Crystal; Symmetry; Theory; Result
PtNi2S4; Imma, no. 74; r²SCAN; "log moment slope with log volume 4.30; hydrostatic bulk modulus 102 GPa"
VSnMnSe3; Cmcm, no. 63; r²SCAN; "field gradient Vzz (Mn) 2.00 ×10²¹ V/m²; field gradient's asymmetry (Mn) 0.75; quadrupole coupling size (Mn) 16.0 MHz; highest NQR line (Mn) 4.40 MHz; field gradient Vzz (Sn) 10.5 ×10²¹ V/m²; field gradient's asymmetry (Sn) 0.47"
Al2Co3Fe; P4/mmm, no. 123; r²SCAN; "states at the Fermi level per eV per atom of its element (Fe 3d) 0.084; states at the Fermi level per eV per atom of its element (Co 3d) 0.23; states at the Fermi level per eV per atom of its element (Al 3p) 0.10"
Cu2PtY5; I4/mcm, no. 140; r²SCAN; "mean Bader charge (Y) 1.35 e; mean Bader charge (Pt) -3.16 e; mean Bader charge (Cu) -1.79 e"
Lu2Na2B2TeO10; P21/c, no. 14; r²SCAN; "electrons per atom (filled shells, Lu 5d) 1.2; band centre from the valence band top (filled shells, Lu 5d) -2.88 eV; electrons per atom (filled shells, Lu 4f) 14; band centre from the valence band top (filled shells, Lu 4f) -1.45 eV; electrons per atom (filled shells, B 2p) 1.0; band centre from the valence band top (filled shells, B 2p) -4.20 eV"
antiperovskite AlLu3C; Pm-3m, no. 221; r²SCAN; "plasma frequency 1.11 eV; rms Fermi velocity 3.40 ×10⁵ m/s; resistivity times mean free path 143 ×10⁻¹⁶ Ω m²"
ScNiIn2; I4/mmm; r²SCAN; "interband ε2 (3 eV) 15; interband ε2 (5 eV) 7.5"
GaSiS3; P-31m, no. 162; r²SCAN+rVV10; energy of formation -0.65 eV/atom
PaRhBa2O6; Fm-3m, no. 225; r²SCAN; highest NQR line (O) 1.06 MHz
Rb2GeSb2; Ibam, no. 72; r²SCAN+rVV10; "quadrupole coupling size (Ge) 4.80 MHz; highest NQR line (Ge) 0.744 MHz; field gradient Vzz (Sb) -38.0 ×10²¹ V/m²; field gradient's asymmetry (Sb) 0.71; quadrupole coupling size (Sb) 500 MHz; highest NQR line (Sb) 139 MHz"
Rb2KPuF6; P21/c; r²SCAN; distance to the next valence band of its spin 0.00 eV
Mg6In2Al; P-62m; r²SCAN; "width of hyperbolic range 0.00 eV; mean interband ε2 from 800 to 2500 nm 53"